Calculated properties

CoZnO2 in #122 was studied in r²SCAN+U, where its maximum magnetic moment on an individual atom equals 2.47 μB, its spontaneous magnetization equals 0.00 T and its min(E_non-FM) − E_FM equals -37 meV per magnetic atom.
Fe4TaSi in #186 was studied in r²SCAN with spin-orbit coupling, self-consistent, where its MCA constant K from self-consistent r2SCAN calculations equals -1.30 MJ/m³ and its E_MCA per magnetic atom (self-consistent r2SCAN+SOC) equals -0.152 meV.
Within r²SCAN+rVV10, a MoCs10As14O3SI2(011) slab in #1 (remark: perhaps lowered by a distortion) is found to have a surface energy per unit area of 0.22 J m⁻².
Ti6Fe7Zn5 in R-3m was studied in r2SCAN, where its incompressibility equals 133 GPa.
SrCo2GeO6 in Cmcm was studied in r²SCAN+U, where its V/N equals 12.2 Å3/atom.
TaMgSbO6 in #143 was studied in r²SCAN+rVV10, where its ΔH_f equals -2.57 eV/atom.
Within r2SCAN, Be2CdO3 in #169 is found to have a magnetization M of 0.00 μB/atom.
Within the calculation of magnetocrystalline anisotropy (cubic symmetry alone, to second order), FeW in #221 is found to have a MCA constant K from self-consistent r2SCAN calculations of 0.00 MJ/m³, an E_MCA per magnetic atom (self-consistent r2SCAN+SOC) of 0.000 meV, a magnetic anisotropy field μ₀H_K calculated self-consistently with r²SCAN of 0.0 T, an upper bound on (BH)_max from self-consistent r2SCAN of 0 kJ/m³ and a magnetic hardness parameter κ (self-consistent r2SCAN) of 0.00.